Simulation summary

| Compound | System | Method | Remark | Gibbs energy of the reactant complex relative to the separated reactants (25 °C) [kJ/mol] | Gibbs energy of the first transition state relative to the separated reactants (Si-O forms and H transfer, 25 °C) [kJ/mol] | Gibbs energy of the first intermediate relative to the separated reactants (adduct, 25 °C) [kJ/mol] | Gibbs energy of the second transition state relative to the separated reactants (2 H transfers, 25 °C) [kJ/mol] | Gibbs energy of the second intermediate relative to the separated reactants (adduct, 25 °C) [kJ/mol] | Gibbs energy of the third transition state relative to the separated reactants (Si-O forms, 25 °C) [kJ/mol] |
|---|---|---|---|---|---|---|---|---|---|
| aqueous cleavage of the Si-N bond of Si(NH2)3-NHSiH3 (a cluster model of silicon nitride) by acetic acid | 3 further explicit waters, etchant at 1 mol/L, associative path | PBE0-D3(BJ)/SMD//B3LYP-D4 | this method missed its lab check | -2.8 | 33.6 | -9.6 | 5.0 | -47.1 | 6.5 |